Calculated properties

1. Rb2CoO3 [C2/m]: r²SCAN+U density ρ 4.02 g/cm^3, energy relative to competing phases 44 meV per atom
2. LiNi2O4 [Imma]: DFT (r2SCAN) density ρ 4.85 g/cm^3, energy relative to competing phases -41 meV per atom, crystal binding energy relative to isolated atoms 4.52 eV atom⁻¹
3. Ca2P2Se6 [P2_1/c]: r²SCAN+rVV10 bulk modulus B 37 GPa
4. (AsCl4)(BCl4) [P-42m], start: r²SCAN: G0W0 from r²SCAN smallest direct energy gap from single-shot GW with r²SCAN orbitals and eigenvalues 3.91 eV, offset of the smallest direct gap above the band gap in G0W0 starting from r2SCAN 0.05 eV
5. NiPtZn2 [Pbcm], spin-unpolarized: r²SCAN+rVV10 E_f -0.32 eV atom⁻¹
6. LaLuO3 [R-3]: DFT (r2SCAN) magnetic moment 0.00 Bohr magnetons per atom
7. IrO2F3 [C2/m]: r²SCAN+D4 magnetic moment 0.00 Bohr magnetons per atom
8. LiOsO3 [C2/m]: DFT (r2SCAN) density ρ 7.23 g/cm^3, crystal binding energy relative to isolated atoms 5.10 eV atom⁻¹